Simulation summary

- amorphous In-Ga-Zn-O (In:Ga:Zn = 3:1:2), O atom (bonded to 2 In, 1 Ga and 1 Zn; 3.26 Å from the defect) at interstitial H (charge -1; as H on metal; nearest metals In at 1.8 Å, In at 2.0 Å, In at 2.8 Å, In at 3.0 Å and In at 3.4 Å): LAK on r²SCAN geometries (remark: such values missed their lab check; a learned potential made the glass; usually not the lowest form at this charge; includes a lasting rearrangement of the glass) ¹⁷O QCC (C_Q) 2.20 MHz
- amorphous InGaZnO4 of low density (5.24 g/cm³), O atom (bonded to 3 In and 1 Zn at 2.10 to 2.33 Å), defect-free, quenched sample 3: r²SCAN with semicore states (remark: such values missed their lab check; a learned potential made the glass) ¹⁷O QCC (C_Q) 4.05 MHz
- amorphous In-Zn oxide (In:Zn = 1:1), O atom (bonded to 2 In and 2 Zn at 1.95 to 2.19 Å), defect-free, quenched sample 4: DFT (r2SCAN) (remark: such values missed their lab check; a learned potential made the glass) ¹⁷O QCC (C_Q) -2.77 MHz, EFG asymmetry parameter η 0.49
- amorphous In-Ga-Zn-O (In:Ga:Zn = 1:3:2), O atom (bonded to 1 In, 1 Ga and 1 Zn; 2.95 Å from the defect) at interstitial H (charge -1; as a hydroxyl; nearest metals Zn at 2.6 Å, In at 2.6 Å, In at 2.7 Å, Ga at 3.0 Å and Ga at 3.1 Å): DFT (r2SCAN) (remark: such values missed their lab check; a learned potential made the glass; metals trap two of the electrons, and in HSE06 such forms are almost never as stable as charge +1) ¹⁷O QCC (C_Q) 4.84 MHz, EFG asymmetry parameter η 0.41
- amorphous In-Ga-Zn-O (In:Ga:Zn = 1:1:2), O atom (bonded to 1 Ga and 2 Zn; 1.91 Å from the defect) at interstitial H (charge -1; as a hydroxyl; nearest metals Zn at 2.3 Å, In at 2.5 Å, In at 2.8 Å, Zn at 2.8 Å and Ga at 3.1 Å): DFT (r2SCAN) (remark: such values missed their lab check; a learned potential made the glass; it may ionize in a larger cell; metals trap two of the electrons, and in HSE06 such forms are almost never as stable as charge +1; includes a lasting rearrangement of the glass) ¹⁷O QCC (C_Q) 3.49 MHz, EFG asymmetry parameter η 0.37
- a-In-Zn-O (cation ratio In:Zn = 1:5), O atom (bonded to 1 In and 3 Zn at 2.01 to 2.12 Å), no defects, quench #2: DFT (r2SCAN) (remark: such values missed their lab check; a learned potential made the glass; the sign means little, as η is near 1) ¹⁷O QCC (C_Q) -2.87 MHz, EFG asymmetry parameter η 0.98
- amorphous In-Ga-Zn-O (In:Ga:Zn = 2:2:1), O atom (bonded to 2 In and 2 Ga; 2.98 Å from the defect) at interstitial H (charge +1; as a hydroxyl; nearest metals Ga at 2.5 Å, Zn at 2.6 Å, In at 2.8 Å, In at 2.8 Å and In at 3.0 Å): DFT (r2SCAN) (remark: such values missed their lab check; a learned potential made the glass) ¹⁷O QCC (C_Q) -3.32 MHz, EFG asymmetry parameter η 0.28
- am-In$_2$O$_3$, O atom (bonded to 4 In at 2.06 to 2.26 Å), no defects, quench #2: DFT (r2SCAN) (remark: such values missed their lab check; a learned potential made the glass) ¹⁷O QCC (C_Q) -3.44 MHz, EFG asymmetry parameter η 0.44